DFT results

MgBe4S5 in Cmc2_1
functional: r²SCAN
volume: 15.9 Å³ per atom